Calculated properties

Task: estimate the r2SCAN result for C2/m β-Ga$_2$O$_3$ with 4.17% Ti-for-Ga substitution (1.6×10²¹ dopants per cm³) (periodic supercell, dopant charge state q = 0, site next to 6 O, undoped r2SCAN cell parameters, site point group m, SOC not included) (remark: not checked against measurements; dopant states pin the Fermi level, so the carrier count is an estimate).
Answer: mean energy of the second-lowest minority-spin Ti d level in the conduction band (above the valence band edge) 5.73 eV, bottom of the second-lowest minority-spin Ti d level in the conduction band (above the valence band edge) 5.56 eV, top of the second-lowest minority-spin Ti d level in the conduction band (above the valence band edge) 5.93 eV, filling of the second-lowest minority-spin Ti d level in the conduction band 0.0 % and share on Ti of the second-lowest minority-spin Ti d level in the conduction band 68 %